crystal, theory, quantum tunnelling correction factor at 100 °C from the Eckart model for the highest transition state, quantum tunnelling correction factor at 200 °C from the Eckart model for the highest transition state, quantum tunnelling correction factor at 300 °C from the Eckart model for the highest transition state, quantum tunnelling correction factor at 400 °C from the Eckart model for the highest transition state
vapor-phase conversion of SnH(CH₃)₃ and BH₃ into SnH₂(CH₃)₂ and BH₂CH₃ by exchange of ligands, ωB97M-V//ωB97X-D3(BJ), 1.1, 1, 1, 1